Simulation summary

When Hg5Re2O10 (P21/c) is calculated with r²SCAN+rVV10 shifted to the HSE06 gap, the RI at 589 nm (vibration direction 38° from a) is 2.26, the refractive index (589 nm, 46° from c) is 2.41 and the refractive index n along [010] at λ = 589 nm is 2.59.
When orthorhombic Ti3PdN (Cmcm) is calculated with r2SCAN, the partial DOS of Ti 3d states at EF per eV and Ti atom is 0.92, the partial DOS of Pd 4d states at EF per eV and Pd atom is 0.30 and the partial DOS of N 2p states at EF per eV and N atom is 0.058.
When MgHfRhZn (F-43m) is calculated with r2SCAN, the single-crystal elastic constant C11 is 170 GPa, the single-crystal elastic constant C12 is 110 GPa and the single-crystal elastic constant C44 is 69.9 GPa.
When monoclinic TlAlCr2O8 (C2/m) is calculated with r2SCAN, the 3d orbital population per Cr atom (occupied states) is 3.9, the VBM-referenced center of mass of the occupied Cr 3d partial DOS is -3.82 eV, the 2p orbital population per O atom (occupied states) is 4.7 and the VBM-referenced center of mass of the occupied O 2p partial DOS is -2.36 eV.
We ran r2SCAN on orthorhombic La2MnScS5 (Cmc2_1) and found that its E_form is -2.12 eV atom⁻¹.
We ran r2SCAN on trigonal Ba6PdCu (P-31c) (remark: metallic, and in good metals electrons carry most of the heat) and found that its B/G is 1.89, its longitudinal elastic wave velocity (vl) is 2.29 km/s, its transverse wave speed cT is 1.28 km/s, its average speed of sound is 1.42 km/s, its θ_Debye is 113 K and its lower limit of lattice thermal conductivity is 0.19 W/m·K.
When hexagonal cesium nickel fluoride (P6_3/mmc) is calculated with r²SCAN+U, the 5p orbital population per Cs atom (occupied states) is 6.0, the VBM-referenced center of mass of the occupied Cs 5p partial DOS is -5.53 eV, the 3d orbital population per Ni atom (occupied states) is 8.2, the VBM-referenced center of mass of the occupied Ni 3d partial DOS is -1.72 eV, the 2p orbital population per F atom (occupied states) is 5.7 and the VBM-referenced center of mass of the occupied F 2p partial DOS is -2.56 eV.
We ran r²SCAN+rVV10 shifted to the HSE06 gap on triclinic C16H48Si8 (P-1) and found that its 589 nm refractive index along an indicatrix axis inclined at 25° to b is 1.75, its RI at 589 nm (vibration direction 23° from a) is 1.75 and its refractive index (589 nm, 40° from c) is 1.81.
When Ba2CuPO (P21/m) is calculated with r2SCAN, the calculated rate of change of the minimum vertical gap with the natural logarithm of volume is 1.37 eV and the bulk modulus of elasticity is 53.3 GPa.
When orthorhombic BaSnBi (Cmcm) is calculated with r²SCAN+rVV10, the partial DOS of Ba 5d states at EF per eV and Ba atom is 0.20, the partial DOS of Sn 5s states at EF per eV and Sn atom is 0.089, the partial DOS of Sn 5p states at EF per eV and Sn atom is 0.34, the partial DOS of Bi 6s states at EF per eV and Bi atom is 0.014 and the partial DOS of Bi 6p states at EF per eV and Bi atom is 0.41.
When tetragonal calcium lanthanum sulfide (I-42d) is calculated with r2SCAN, the conduction-band effective mass is 0.83 m₀.
When YNi3 (R-3m) is calculated with r2SCAN, the Im ε_inter at ħω = 3 eV is 12 and the Im ε_inter at ħω = 5 eV is 7.0.
When aleksite (PbBi2Te2S2) is calculated with r²SCAN+SOC, the valence-band spin splitting is 0.00 meV, the α (VB spin splitting) is 0.00 eV Å, the conduction-band spin splitting Δc is 0.00 meV and the spin-splitting parameter α of the conduction band is 0.00 eV Å.
We ran r2SCAN on hexagonal Ca2Ni3Ga (P6_3/mmc) and found that its spectral width of the hyperbolic regime is 0.00 eV and its mean imaginary part of the interband dielectric function from 800 to 2500 nm is 40.
We ran r2SCAN on LiLaGe2 (Pnma) and found that its ratio of absorption cross-section to particle volume for a small sphere suspended in water at wavelengths of 400 to 700 nm is 10 μm²/μm³ and its ratio of absorption cross-section to particle volume for a small sphere suspended in water at wavelengths of 700 to 1350 nm is 4.7 μm²/μm³.
We ran r2SCAN on rhombohedral Ba4SrCa2 (R-3m) and found that its number of electrons per f.u. not assigned to any atom is 0.14.
When hexagonal LaPuH2I4 (P-6m2) is calculated with r²SCAN+rVV10, the lanthanum electric field gradient (Vzz) is 5.81 ×10²¹ V/m², the EFG asymmetry parameter η at the La site is 0.01, the La quadrupolar coupling magnitude is 28.9 MHz and the highest La NQR frequency is 6.20 MHz.
We ran r2SCAN on Y4GaSnN (Cmcm) and found that its ratio of absorption cross-section to particle volume for a small sphere suspended in water at wavelengths of 400 to 700 nm is 19 μm²/μm³ and its ratio of absorption cross-section to particle volume for a small sphere suspended in water at wavelengths of 700 to 1350 nm is 5.1 μm²/μm³.
We ran r2SCAN on tetragonal La2Rh4P3 (I-4m2) and found that its D(EF) is 0.28 per eV per atom.
We ran r²SCAN+U on BiCoPa2O8 (I-4) and found that its Co quadrupolar coupling magnitude is 178 MHz and its highest Co NQR frequency is 38.1 MHz.
We ran r²SCAN+rVV10 on triclinic Ag2BiAuCl6 (P1) and found that its NN Au–Cl separation is 2.30 Å, its NN Ag–Cl separation is 2.50 Å and its NN Bi–Cl separation is 2.63 Å.
We ran r²SCAN+rVV10 on trigonal TlPbSbCl6 (P-31c) and found that its mh* (ab plane) is 0.87 m₀ and its c-axis hole mass mh,c is 0.77 m₀.
When orthorhombic PtSiP (Pbca) is calculated with r2SCAN, the effective electron mass in the a direction is 0.73 m₀, the b-axis electron effective mass is 1.1 m₀ and the electron effective mass along the c axis is 2.3 m₀.
We ran r2SCAN on MgPt5Ag2 (I4/mmm) and found that its single-crystal elastic constant C11 is 237 GPa, its single-crystal elastic constant C12 is 174 GPa, its single-crystal elastic constant C13 is 154 GPa, its single-crystal elastic constant C33 is 231 GPa, its single-crystal elastic constant C44 is 76.0 GPa and its single-crystal elastic constant C66 is 86.4 GPa.